First-principles data

La3SbS6 (space group Cmc21) | r²SCAN+rVV10 | upper bound on the polar well depth 56.6 meV/atom | energy of the nonpolar reference structure relative to the polar phase 136 meV/atom
Sr2InRhO5 (space group Cmc21) | r²SCAN | upper bound on the polar well depth 19.4 meV/atom | energy of the nonpolar reference structure relative to the polar phase 19.4 meV/atom
orthorhombic Ba1 Hg1 S2 (space group Pmc21) | r²SCAN+rVV10 | upper bound on the polar well depth 36.3 meV/atom | energy of the nonpolar reference structure relative to the polar phase 83.3 meV/atom
rhombohedral Ge8 Se1 Te7 (space group R3m) | r²SCAN+rVV10 | upper bound on the polar well depth 22.9 meV/atom | energy of the nonpolar reference structure relative to the polar phase 22.9 meV/atom
orthorhombic Mo2 N6 Sr3 (space group Imm2) | r²SCAN | upper bound on the polar well depth 12.4 meV/atom | energy of the nonpolar reference structure relative to the polar phase 12.4 meV/atom
orthorhombic Nb1 Rh1 S4 (space group Pmn21) | r²SCAN+rVV10 | upper bound on the polar well depth 3.2 meV/atom | energy of the nonpolar reference structure relative to the polar phase 3.2 meV/atom
orthorhombic In4 S3 Se1 (space group Pmn21) | r²SCAN+rVV10 | upper bound on the polar well depth 40.4 meV/atom | energy of the nonpolar reference structure relative to the polar phase 40.4 meV/atom